Calculated properties

* U4CoPt3Sn2 [Amm2]: PBEsol (remark: doubtful: the cell and its end members may not have kept one structure) U2Co2Sn–U2Pt2Sn mixing energy (P4/mbm endmembers as reference) 8.014 meV/atom
* U2CoPtSn [Pmc2_1]: r2SCAN+SOC (remark: doubtful: it includes the strain energy of another functional's geometry) U2Co2Sn–U2Pt2Sn mixing energy (P4/mbm endmembers as reference) 43.00 meV/atom
* U4Co3PtSn2 [Amm2]: SevenNet-0 (machine-learned potential) (remark: doubtful: the cell and its end members may not have kept one structure) U2Co2Sn–U2Pt2Sn mixing energy (P4/mbm endmembers as reference) 27.88 meV/atom